Calculated properties

Within r2SCAN+rVV10, Mo$_{2}$SeS$_{3}$ in P-6m2 is found to have a magnetic moment of 0.00 μB/atom.